First-principles data

r2SCAN predicts that the Al_Zn defect in trigonal LaIrZn intermetallic (P31m) (1 in 9) has a ΔE_sub of -0.73 eV. PET-OMat-S (machine-learned potential) gives Zn substituting for Mg in MgZrPtPd (F-43m) (1 in 8) a ΔE_sub of 0.40 eV.